Simulation summary

Formula  Symmetry  Case  Method  Remark  Result
NbWMo  -  slab cut parallel to the (010) plane, approximately 9 Å thick, indexed in the unit cell of the ordered structure  PBEsol+SOC  -  density of states within about 0.2 eV of the Fermi energy 0.856 states/eV per atom
LaCuO3  R-3c  (11-20) surface, 8.2 Å film  DFT (PBEsol)  -  density of states within about 0.2 eV of the Fermi energy 0.444 states/eV per atom
orthorhombic BaFe2Se3  Pnma, orthorhombic  (001) facet, film thickness 8.9 Å  DFT (PBEsol)  not the ground state; doubtful  density of states within about 0.2 eV of the Fermi energy 0.515 states/eV per atom; spin polarization around the Fermi energy -60.95 %
monoclinic tetratantalum hafnium pentacarbide (HfTa4C5)  C2/m, monoclinic  (100) facet, film thickness 13.7 Å  DFT (PBEsol)  -  density of states within about 0.2 eV of the Fermi energy 0.340 states/eV per atom